TASK gives a Ge dangling bond (backed by two Si and one Ge) with N in place of the Ge near the interface of SiO2 on relaxed Si0.5Ge0.5(001) (Si0.5Ge0.5 side of interface 1, d = 0.9 Å) (remark: one site in one model; a metastable level in HSE06; the same calculation in HSE06 missed its lab check) a transition level above valence band of Si0.5Ge0.5 (0/-1) of 0.82 eV and a transition level above valence band of Si0.5Ge0.5 (-1/-2) of 0.89 eV.
TASK gives a Ge vacancy near the interface of pseudomorphic Si0.5Ge0.5 on Si(001) (7.7 Å into the Si0.5Ge0.5 from interface 1, at a site bonded to 3 Ge + 1 Si) (remark: one site in one model; a nearby site is lower; a lower state of another sort isn't counted; the defect moves or rebonds away from this site; the same calculation in HSE06 missed its lab check) a transition level above valence band of Si0.5Ge0.5 (-1/-2) of 0.30 eV.